Q: What does r²SCAN ΔSCF on HSE06 geometries give for a Ga atom (bonded to 1 O at 1.83 Å and 3 N at 1.99 to 2.01 Å; 0.5 Å into the Al0.25Ga0.75N from the interface at the metal face (0001) of Al0.25Ga0.75N) in a stack of SiO2/Al0.25Ga0.75N stack with interfaces on the polar Al0.25Ga0.75N faces (remark: atoms' shifts narrowly missed their lab check; one small model of the interface)?
A: The Ga 2p binding energy shift relative to the average inside the Al0.25Ga0.75N layer is 0.23 eV.

Q: What does optB88-vdW//rev-vdW-DF2 give for the reaction Mo(NH3)F4* → Mo(NH2)(HF)F3* on Mo/N-terminated β-Mo2N(001) (remark: the same calculation in rev-vdW-DF2 missed its lab check)?
A: The E_a from the adsorbed reactant is 1.15 eV.